| Crystal | Space group | Theory | Remark | Result |
|---|---|---|---|---|
| AlInSiS | Cc | LDA | doubtful | hole mass (harmonic mean over directions) 0.338 m_e |
| MgSrNI | #187 | PBEsol | - | hole mass (harmonic mean over directions) 0.447 m_e; shear modulus (Hill average) 23.78 GPa; Young's modulus (Hill average) 62.57 GPa; elastic constant C11 101.0 GPa; elastic constant C12 48.64 GPa |
| PtS6F2 | C2/m | optB88-vdW | - | hole mass (harmonic mean over directions) 1.102 m_e |
| Ta2LiRbO6 | #25 | PBEsol | doubtful | hole mass (harmonic mean over directions) 1.717 m_e |